Simulation summary

| crystal | symmetry | system | method | remark | result | experiment |
|---|---|---|---|---|---|---|
| hexagonal Sc<sub>3</sub>Zr<sub>3</sub>VBi<sub>2</sub> | #189 | - | r2SCAN+SOC | - | DOS within ~0.2 eV of E<sub>F</sub> 0.882 states/eV per atom | - |
| HfPt2Se5Te | P3m1 | -0.75% biaxial strain in the (0001) plane | HSE12s+SOC | - | DOS within ~0.2 eV of E<sub>F</sub> 0.071 states/eV per atom | - |
| Rb2CoF4 | I4/mmm | -2% uniaxial strain along [110] | PET-OMat-S (machine-learned potential) | - | mean atomic volume 17.4 A^3/atom | - |
| orthorhombic TaNbWMo | #65 | - | TM | - | DOS within ~0.4 eV of E<sub>F</sub> 0.764 states/eV per atom | - |
| Cu2HgGeSe2Te2 | C2 | - | r2SCAN meta-GGA | - | mean atomic volume 25.9 A^3/atom | - |
| CaBiSe2Br | C2/m | +1.5% biaxial strain in the (001) plane | MACE-MPA-0+D3(BJ) (machine-learned potential) | - | mean atomic volume 29.9 A^3/atom | - |
| orthorhombic ordered Cd<sub>0.5</sub>Zn<sub>0.5</sub>Te | #33 | - | M05-2X | - | theoretical bandgap energy 4.34 eV | - |
| trigonal InMnVF<sub>6</sub> | #149 | -1.2% uniaxial strain parallel to [11-20] | HSE06 hybrid DFT | - | max. atomic spin moment m<sub>s</sub> 4.645 μB | - |
| monoclinic Pt<sub>2</sub>PdNi<sub>3</sub> | #10 | - | BLYP+SOC | - | DOS within ~0.2 eV of E<sub>F</sub> 1.581 states/eV per atom; max. atomic spin moment m<sub>s</sub> 0.628 μB; maximum on-site orbital magnetic moment (absolute value) 0.094 μB | - |
| Co3Ni3Pd2 | Pmmm | - | PET-OMat-S (machine-learned potential) | - | G<sub>VRH</sub> 79.36 GPa; Hill Young's modulus E<sub>H</sub> 206.6 GPa; VRH Poisson's ratio 0.302; longitudinal wave speed c<sub>L</sub> in a polycrystal 5.358 km/s; polycrystalline shear wave velocity 2.855 km/s; Debye temperature Θ<sub>D</sub> from the average sound velocity 414.1 K | - |
| trigonal Sr<sub>2</sub>CoZnO<sub>2</sub>S<sub>2</sub> | #156 | - | HSE06 hybrid DFT | - | magnetic moment per atom 0.38 μ_B/atom | - |
| monoclinic ordered WGe<sub>0.75</sub>Si<sub>1.25</sub> | #8 | - | r2SCAN meta-GGA | - | mean atomic volume 14.0 A^3/atom | - |
| TiSSe | - | freestanding sheet, +4% in-plane uniaxial strain perpendicular to the shortest lattice vector | GFN1-xTB (tight binding) | - | lowest optical-branch frequency at the BZ center (negative for an imaginary mode) 143.8 cm-1 | - |
| orthorhombic Li<sub>2</sub>HgSnS<sub>2</sub>Se<sub>2</sub> | #42 | - | DFT-LDA | - | lowest optical-branch frequency at the BZ center (negative for an imaginary mode) 39.03 cm-1 | - |
| trigonal SrNb<sub>2</sub>O<sub>6</sub> | #162 | (0001)-plane biaxial strain: -2.4% | HSE06 hybrid DFT | - | a 5.165 Å; c-axis lattice parameter 5.469 Å; calculated density 4.856 g/cm³; average distance from each atom to its closest neighbor 2.026 Å; minimum first-shell distance around Nb 1.961 Å; longest Nb bond length in the first coordination shell 1.961 Å | unstrained SrNb2O6 (P21/c): density = 5.174 g/cm³ (from XRD lattice parameters) |
| Li2SiTeO6 | R3 | - | PBE0+SOC | - | mean atomic volume 9.9 A^3/atom | - |
| trigonal CsCaBiBr<sub>6</sub> | #163 | - | LAK | - | theoretical minimum direct band gap 4.277 eV | - |
| Fe8Pt | I4/mmm | spins ferromagnetic | r2SCAN meta-GGA | - | DOS within ~0.2 eV of E<sub>F</sub> 0.495 states/eV per atom; spin polarization near E<sub>F</sub> -52.03 %; max. atomic spin moment m<sub>s</sub> 2.853 μB | - |
| orthorhombic NiGe | Pnma | -1.5% uniaxial strain along [001], other dimensions held | r2SCAN meta-GGA | - | DOS within ~0.2 eV of E<sub>F</sub> 0.253 states/eV per atom; strain-induced change in total energy 2.025 meV/atom; applied uniaxial stress (σ > 0 for tension) -3.209 GPa | - |
| trigonal W<sub>5</sub>S<sub>6</sub> | #163 | - | r2SCAN meta-GGA | - | mean atomic volume 15.3 A^3/atom | - |
| HfWVTe6 (hafnium tungsten vanadium telluride) | No. 156 | - | rev-vdW-DF2 | - | DOS within ~0.2 eV of E<sub>F</sub> 0.529 states/eV per atom; spin polarization near E<sub>F</sub> 38.59 %; max. atomic spin moment m<sub>s</sub> 1.322 μB | - |
| tetragonal USb<sub>2</sub> | #129 | +1% uniaxial strain parallel to [100] | r2SCAN meta-GGA | doubtful: the cells may be in different spin or electronic states, so their differences needn't come from the stated change | optical reflectance for 589 nm light 51.88 %; real refractive index (589 nm) 3.299; optical extinction coefficient at a wavelength of 589 nm 2.990; real refractive index (193 nm) 1.604; optical extinction coefficient at a wavelength of 193 nm 2.719 | - |
| tetragonal Ti<sub>4</sub>VIn<sub>3</sub> | #139 | +1% uniaxial strain parallel to [100] | HSE06 hybrid DFT | - | theoretical bandgap energy 0.00 eV | - |
| orthorhombic Ta<sub>4</sub>Mo<sub>3</sub>Ir | #47 | - | OFR2 | - | DOS within ~0.2 eV of E<sub>F</sub> 0.554 states/eV per atom | - |
| orthorhombic Ti<sub>3</sub>Ni<sub>3</sub>GeSi<sub>2</sub> | #44 | in the unit cell of Ti<sub>3</sub>Pt<sub>3</sub>GeSi<sub>2</sub> | WC | - | theoretical bandgap energy 0.60 eV | - |
| Fe3TlCd2 | P4/mmm | - | DFT-LDA | without LO-TO splitting | highest phonon wavenumber at q = 0 (without LO–TO splitting) 231 cm-1 | - |
| tetragonal Ca<sub>2</sub>LiPt<sub>4</sub>Ge<sub>3</sub> | #115 | - | r2SCAN meta-GGA | doubtful: two programs disagree under PBEsol | c-axis lattice parameter 10.50 Å | - |
| tetragonal CoAg<sub>2</sub>Cu<sub>2</sub> | #139 | (001) biaxial strain, ε<sub>∥</sub> = +2%, ε<sub>⊥</sub> = 0 | DFT (PBEsol) | doubtful | magneto-crystalline anisotropy energy per atom (positive values indicate an easy axis) 0.026 meV/atom; K<sub>u</sub> 0.300 MJ/m³ | - |
| trigonal TiMoTaC<sub>3</sub> | #156 | -3% uniaxial strain parallel to [0001] | MACE-MPA-0 (machine-learned potential) | - | mean atomic volume 10.5 A^3/atom | - |
| LiLa2CuO2S2 | P-4m2 | - | vdW-DF-C09 | - | mean atomic volume 16.7 A^3/atom | - |
| tetragonal Ta<sub>4</sub>Mo<sub>3</sub> | #139 | - | EAM (force field) | - | G<sub>VRH</sub> 83.32 GPa; Hill Young's modulus E<sub>H</sub> 221.1 GPa; C11 298.4 GPa; C12 169.1 GPa; C13 167.6 GPa; C33 307.9 GPa | - |
| monoclinic C<sub>2</sub>H<sub>4</sub>O<sub>2</sub>SSe | #7 | under 4.5 GPa pressure | HSE06+D3(BJ) | - | theoretical minimum direct band gap 4.279 eV; hole effective mass (harmonic mean over directions) 1.144 m_0 | - |